Calculated properties

PBEsol+SOC gives Li2CrOF5 (Cm) a largest atomic spin magnetic moment of 1.037 μB and a maximum absolute m_orb over all atomic sites of 0.015 μB. HSE06+D3(BJ) predicts that trigonal ZrVI6 (zirconium vanadium iodide) (P-31m, No. 162) (at 2 GPa) (remark: not the ground state) has a largest atomic spin magnetic moment of 2.545 μB.